DFT results

r²SCAN predicts that Sc2FeGa4Sn2 (space group I4/mmm) (+0.75% biaxial strain in the (001) plane) has a strain normal to the (001) plane of -0.474 %.

PBEsol gives Fe4Pd3Ni (space group I4/mmm) (ε_biax = +0.8% in the (001) plane) a strain normal to the (001) plane of -0.805 %.

r²SCAN predicts that TiPdSi2 (space group P4/mmm) (ε_biax = +2% in the (001) plane) has a strain normal to the (001) plane of -2.209 %.

r²SCAN gives TiNb2Si2 (space group P4/mbm) (ε_biax = -2.25% in the (001) plane) a strain normal to the (001) plane of 1.663 %.

r²SCAN predicts that ZrMn2Zn3 (space group P4/mmm) (-1% biaxial strain in the (001) plane) has a strain normal to the (001) plane of 1.373 %.

PBEsol gives Mn2CoGe (space group P4/mmm) (ε_biax = -3% in the (001) plane) a strain normal to the (001) plane of 3.106 %.

r²SCAN gives Ba3Bi2O7 (space group I4/mmm) (ε_biax = +1% in the (001) plane) a strain normal to the (001) plane of -0.646 %.

PBEsol gives GdNbO4 (space group I41/a) (-1.2% biaxial strain in the (001) plane) a strain normal to the (001) plane of 0.886 %.

r²SCAN predicts that ZrAu4 (space group I4/m) (ε_biax = +1% in the (001) plane) has a strain normal to the (001) plane of -1.550 %.

PBEsol predicts that Co5Ir (space group P4/mmm) (ε_biax = -0.5% in the (001) plane) has a strain normal to the (001) plane of 0.671 %.

PBEsol predicts that CeRu2As2 (space group I4/mmm) (ε_biax = -1% in the (001) plane) has a strain normal to the (001) plane of 1.111 %.

r²SCAN predicts that BaPdSiGe2 (space group I4mm) (ε_biax = +1.5% in the (001) plane) has a strain normal to the (001) plane of -1.182 %.